First-principles data

DD-PBE0 on HSE06 geometries predicts that the complex formed by Y at the Hf position and F at the O position in ferroelectric orthorhombic HfO2 (charge +1, spin 1/2, on the O site with 3 Hf at a mean 2.10 Å, about C1 symmetry, nucleus: O with 2 Hf at 2.12 to 2.17 Å, 1 Y at 2.36 Å and 1 O at 2.39 Å, with the most spin) (remark: the electron may be partly the host's own) has an isotropic ¹⁷O hyperfine coupling a of -45.6 MHz, an axial ¹⁷O hyperfine coupling b (A∥ = a + 2b) of -101 MHz, a quadrupole coupling eQVzz/h of ¹⁷O of -11.1 MHz and a net spin on the atom (in its Voronoi cell) of 0.655 electrons.

PBEsol on HSE06 geometries predicts that the complex formed by Ti at the Hf position and F at the O position in hafnon (HfSiO4) (charge -1, spin 1, about Cs symmetry, nucleus: O with 1 Si at 1.60 Å, 1 Hf at 2.17 Å and 1 Ti at 2.19 Å, 2.19 Å from the atom with the most spin, mean of 2 alike) has an isotropic ¹⁷O hyperfine coupling a of 4.80 MHz, an axial ¹⁷O hyperfine coupling b (A∥ = a + 2b) of 0.37 MHz, a quadrupole coupling eQVzz/h of ¹⁷O of -2.51 MHz and a net spin on the atom (in its Voronoi cell) of 0.025 electrons.

PBEsol on HSE06 geometries gives the complex formed by Sn at the Zn position and Cu at the Zn position in wurtzite ZnO (No. 186) (charge +2, spin 1/2, about C1 symmetry, nucleus: O with 1 Sn at 1.95 Å, 2 Zn at 2.04 Å and 1 Cu at 2.30 Å, 2.3 Å from the atom with the most spin) an isotropic ¹⁷O hyperfine coupling a of 5.86 MHz, an axial ¹⁷O hyperfine coupling b (A∥ = a + 2b) of -0.75 MHz, a quadrupole coupling eQVzz/h of ¹⁷O of -4.29 MHz and a net spin on the atom (in its Voronoi cell) of 0.003 electrons.

r²SCAN on HSE06 geometries gives the complex formed by Hf at the Al position and F at the O position in sapphire (Al2O3) (charge -1, spin 1/2, about C1 symmetry, nucleus: O with 3 Al at 1.82 to 1.99 Å and 1 Hf at 2.12 Å, 2.12 Å from the atom with the most spin) (remark: in a test radical the isotropic part was over 25% off the all-electron value) an isotropic ¹⁷O hyperfine coupling a of -20.0 MHz and an axial ¹⁷O hyperfine coupling b (A∥ = a + 2b) of -6.46 MHz.

HSE predicts that N on O's site next to a vacancy of Mg in MgO (Fm-3m) (charge +1, spin 1, about Cs symmetry, nucleus: O with 6 Mg at 2.09 to 2.18 Å, 2.81 Å from the atom with the most spin, mean of 2 alike) has an isotropic ¹⁷O hyperfine coupling a of -1.07 MHz, an axial ¹⁷O hyperfine coupling b (A∥ = a + 2b) of -1.74 MHz, a quadrupole coupling eQVzz/h of ¹⁷O of 0.56 MHz, a field-gradient asymmetry η of 0.79, a net spin on the atom (in its Voronoi cell) of 0.017 electrons and a net p spin on the atom (in its PAW sphere) of 0.014 electrons.

r²SCAN on HSE06 geometries predicts that the complex formed by Hf at the Zr position and Ge at the Zr position in monoclinic ZrO2 (No. 14) (charge -1, spin 1/2, about C1 symmetry, nucleus: O with 1 Ge at 1.84 Å and 2 Zr at 2.10 to 2.18 Å, 1.84 Å from the atom with the most spin) (remark: this charge is never the stable one; in a test radical the isotropic part was over 25% off the all-electron value) has an isotropic ¹⁷O hyperfine coupling a of -63.1 MHz and an axial ¹⁷O hyperfine coupling b (A∥ = a + 2b) of -12.8 MHz.

r²SCAN on HSE06 geometries predicts that Ni at the Ti position in anatase TiO2 (No. 141) (charge -2, spin 1, about D2d symmetry, nucleus: O with 2 Ti at 1.86 to 1.87 Å and 1 Ni at 2.09 Å, 2.09 Å from the atom with the most spin, mean of 2 alike) (remark: in a test radical the isotropic part was over 25% off the all-electron value) has an isotropic ¹⁷O hyperfine coupling a of -19.8 MHz and an axial ¹⁷O hyperfine coupling b (A∥ = a + 2b) of -5.06 MHz.

DD-PBE0 on HSE06 geometries gives the complex formed by La at the Zr position and Al at the Hf position in HfZrO4 (No. 7) (polar orthorhombic phase, Hf and Zr in alternate (001) planes, charge -1, spin 1/2, about C1 symmetry, nucleus: O with 1 Hf at 2.11 Å, 1 O at 2.11 Å and 2 Zr at 2.14 to 2.18 Å, 2.11 Å from the atom with the most spin) (remark: this charge is never the stable one) an isotropic ¹⁷O hyperfine coupling a of -68.9 MHz, an axial ¹⁷O hyperfine coupling b (A∥ = a + 2b) of -75.9 MHz, a quadrupole coupling eQVzz/h of ¹⁷O of -6.45 MHz and a net spin on the atom (in its Voronoi cell) of 0.458 electrons.

HSE predicts that the complex formed by F at the O position and F at the O position in C-type Y2O3 (charge +1, spin 1/2, about C1 symmetry, nucleus: O with 4 Y at 2.19 to 2.33 Å, 2.19 Å from the atom with the most spin) (remark: this charge is never the stable one) has an isotropic ¹⁷O hyperfine coupling a of -14.0 MHz, an axial ¹⁷O hyperfine coupling b (A∥ = a + 2b) of -2.22 MHz, a quadrupole coupling eQVzz/h of ¹⁷O of -0.84 MHz, a field-gradient asymmetry η of 0.51, a net spin on the atom (in its Voronoi cell) of 0.048 electrons and a net s spin on the atom (in its PAW sphere) of 0.002 electrons.

PBEsol on HSE06 geometries gives Y at the Zr position in zircon (ZrSiO4) (charge +1, spin 1, about C1 symmetry, nucleus: O with 1 Si at 1.67 Å, 1 Zr at 2.20 Å and 1 Y at 2.61 Å, with the most spin) an isotropic ¹⁷O hyperfine coupling a of -10.7 MHz, an axial ¹⁷O hyperfine coupling b (A∥ = a + 2b) of -25.4 MHz, a quadrupole coupling eQVzz/h of ¹⁷O of -4.38 MHz and a net spin on the atom (in its Voronoi cell) of 0.336 electrons.

r²SCAN on HSE06 geometries predicts that a vacancy of O next to a vacancy of O in rutile GeO2 (P42/mnm) (charge +1, spin 1/2, about C2h symmetry, nucleus: O with 3 Ge at 1.86 to 1.97 Å, 1.97 Å from the atom with the most spin, mean of 4 alike) (remark: in a test radical the isotropic part was over 25% off the all-electron value) has an isotropic ¹⁷O hyperfine coupling a of -51.4 MHz and an axial ¹⁷O hyperfine coupling b (A∥ = a + 2b) of -7.26 MHz.